Simulation summary

Crystal	Case	Theory	Remark	Isotropic hyperfine coupling constant of ¹⁷⁷Hf [MHz]	Dipolar ¹⁷⁷Hf hyperfine coupling constant T (A∥ = a$_{iso}$ + 2T) [MHz]
m-HfO$_2$	point defect Au$_\text{Hf}$, charge 0, spin 1/2, about C1 symmetry, nucleus: Hf with 7 O at 2.04 to 2.26 Å, 2.1 Å from the atom with the most spin	PBEsol on HSE06 geometries	this charge is never the stable one; the isotropic part lacks core polarization	-15.6	-0.57